Within r²SCAN+U+rVV10 shifted to the HSE06 gap, triclinic C₈H₁₆Mn₃N₆O₁₆ in P1̄ is found to have a lowest photon energy with direct absorption coefficient α_dir ≥ 1 μm⁻¹ of 5.33 eV, a calculated absorption onset relative to the band gap of 1.63 eV, a lowest photon energy with direct absorption coefficient α_dir ≥ 10 μm⁻¹ of 5.52 eV, a direct contribution to the absorption coefficient at 589 nm of 0.00 per μm and an ideal solar cell efficiency for a 0.5 μm thick absorber with direct absorption only of 0.1 %.

Within r²SCAN+rVV10 shifted to the HSE06 gap, orthorhombic GaBr₂F in Pnna is found to have a lowest photon energy with direct absorption coefficient α_dir ≥ 1 μm⁻¹ of 4.54 eV, a calculated absorption onset relative to the band gap of 0.16 eV, a lowest photon energy with direct absorption coefficient α_dir ≥ 10 μm⁻¹ of 5.37 eV, a direct contribution to the absorption coefficient at 589 nm of 0.00 per μm and an ideal solar cell efficiency for a 0.5 μm thick absorber with direct absorption only of 0.0 %.